Computed values

We ran r²SCAN on monoclinic ScKSeS (C2/m) (remark: doubtful) and found that its electron effective mass is 0.73 m_e. We ran r²SCAN on hexagonal NaCs2As (P63/mmc) and found that its electron effective mass is 0.18 m_e.